DFT results

Crystal, Functional, Remark, Nearest-neighbor Cu distance at the step foot [Å], Bader charge at the foot of the step [e], Magnitude of the Hirshfeld spin moment at the step's foot [μ_B]
"Cu/Cu(111), single adatom at an A-type step with alternating Cu and W edge atoms", PBEsol, the added element's arrangement is assumed, 2.38, -0.06, 0.00